First-principles data

Crystal	System	Method	Remark	Result
Cu adatom on free-standing 1H-MoSe2 monolayer with a Mo monovacancy	at the minimum-energy position	r2SCAN+rVV10	-	distance from the sheet's mid-plane 0.00 Å; Bader charge of Cu 0.55 e; Hirshfeld moment of Cu 0.55 μB; net spin moment 5 μB; shortest Cu-Se distance 2.52 Å
Ru adatom on freestanding 1H-MoS2 (monolayer, ε = 4% biaxial tension) with one S vacancy on each side, nearest to each other	at the minimum-energy position	r2SCAN+rVV10	-	distance from the sheet's mid-plane 0.71 Å; Bader charge of Ru -0.42 e; Hirshfeld moment of Ru 0.00 μB; net spin moment 0 μB; shortest Ru-Mo distance 2.34 Å
isolated He atom on free-standing pristine single-layer 1H-TaS2	in its well within the opening	rev-vdW-DF2	-	distance from the sheet's mid-plane 0.00 Å; Bader charge of He -0.10 e; shortest distance from the guest He to the sheet's Ta 2.04 Å; widening of the opening (mean in-plane move of the nearest atoms away from the guest) 0.12 Å; largest displacement of an atom of the sheet 0.12 Å; net spin moment 0.00 μB
one Ru atom on defect-free freestanding single-layer 1H-WSe2	at the top of the penetration barrier	r2SCAN+rVV10	-	distance from the sheet's mid-plane 0.84 Å; Bader charge of Ru 0.05 e; Hirshfeld moment of Ru 0.00 μB; net spin moment 0 μB; shortest Ru-Se distance 2.36 Å; shortest Ru-W distance 2.38 Å
single Ca atom on suspended monolayer h-BN with a six-atom nanopore (one ring missing), 6 rim atoms each saturated by one H	at its adsorption site	r2SCAN+rVV10	this method missed its lab check	distance from the sheet's mid-plane 2.62 Å
one Fe atom on defect-free freestanding single-layer 1H-NbS2	at its adsorption site	rev-vdW-DF2	the same calculation in r2SCAN+rVV10 missed its lab check	distance from the sheet's mid-plane 2.05 Å
one Au atom on defect-free freestanding single-layer 1H-MoSe2	at the top of the penetration barrier	r2SCAN+rVV10	-	distance from the sheet's mid-plane 0.00 Å; Bader charge of Au -0.23 e; Hirshfeld moment of Au 0.04 μB; net spin moment 1 μB; shortest Au-Se distance 2.50 Å; shortest Au-Mo distance 2.56 Å
one W atom on free-standing pristine monolayer 1T-HfS2	at the transition state for passing through	r2SCAN+rVV10	-	distance from the sheet's mid-plane 0.00 Å; Bader charge of W 0.56 e; Hirshfeld moment of W 0.00 μB; net spin moment 0 μB; shortest W-S distance 2.36 Å; shortest W-Hf distance 2.56 Å
single Mg adatom on a free-standing pristine GaSe monolayer	at the top of the penetration barrier	r2SCAN+rVV10	-	distance from the sheet's mid-plane 0.08 Å; Bader charge of Mg 1.44 e; Hirshfeld moment of Mg 0.00 μB; net spin moment 0 μB; shortest Mg-Ga distance 2.51 Å; shortest Mg-Se distance 2.66 Å
one Al atom on free-standing monolayer h-BN with a single B vacancy	at the transition state for passing through	r2SCAN+rVV10	-	distance from the sheet's mid-plane 0.00 Å; Bader charge of Al 2.48 e; Hirshfeld moment of Al 0.00 μB; net spin moment 0 μB; shortest Al-N distance 1.70 Å; deformation energy of the sheet 0.66 eV
one magnesium atom on an unsupported, defect-free hexagonal bilayer of SiO2	at its adsorption site	r2SCAN+rVV10	this method missed its lab check	distance from the sheet's mid-plane 5.23 Å
single Sn atom on freestanding graphene with a H-terminated four-atom hole (one C and its three neighbours), one H on each of 6 rim atoms	at its adsorption site	r2SCAN+rVV10	this method missed its lab check	distance from the sheet's mid-plane 1.67 Å
In adatom on freestanding O-doped divacancy graphene with 4 O atoms substituted at the vacancy edge	at the top of the penetration barrier	r2SCAN+rVV10	-	distance from the sheet's mid-plane 0.06 Å; Bader charge of In 1.26 e; Hirshfeld moment of In 0.46 μB; net spin moment 1 μB; shortest In-C distance 2.14 Å; shortest In-O distance 2.15 Å
one tungsten atom on an unsupported 1H-WSe2 monolayer with two neighbouring columns of selenium removed	at the top of the penetration barrier	r2SCAN+rVV10	-	distance from the sheet's mid-plane 0.60 Å; Bader charge of W 0.20 e; Hirshfeld moment of W 0.00 μB; net spin moment 0 μB; shortest W-W distance 2.38 Å; shortest W-Se distance 2.66 Å
one Rh atom on defect-free freestanding single-layer 1H-WS2	at the top of the penetration barrier	r2SCAN+rVV10	-	distance from the sheet's mid-plane 0.53 Å; Bader charge of Rh 0.04 e; Hirshfeld moment of Rh 0.32 μB; net spin moment 1 μB; shortest Rh-S distance 2.28 Å; shortest Rh-W distance 2.41 Å
one W atom on free-standing monolayer h-BN with a single B vacancy, at 4% biaxial tension	where it lands	r2SCAN+rVV10	this method missed its lab check	distance from the sheet's mid-plane 0.97 Å